DFT results

With DFT-r2SCAN, we obtain for the (001) facet of Li2Er2B2SeO10 in P21/c a surface formation energy of 1.04 J m⁻².
With r2SCAN+U, we obtain for the (201) facet of LaMnGaO5 in Pbam a surface formation energy of 1.17 J m⁻².
With DFT-r2SCAN, we obtain for the (110) facet of Cs3P7 in P41 a surface formation energy of 0.12 J m⁻².
With DFT-r2SCAN, we obtain for the (001) facet of CrSb2S4Br in C2/m a surface formation energy of 0.12 J m⁻².
Calculations on the (010) facet of ZrPd in Cmcm with r2SCAN+rVV10 yield a surface formation energy of 1.86 J m⁻².
With r2SCAN+rVV10, we obtain for the (011) facet of Si2TeSe in Pm a surface formation energy of 0.33 J m⁻².
With r2SCAN+rVV10, we obtain for the (110) facet of Na2CuP in Cmcm a surface formation energy of 0.63 J m⁻².
Calculations on the (311) surface of Ta4Co2C in Fd-3m with DFT-r2SCAN yield a surface formation energy of 3.22 J m⁻².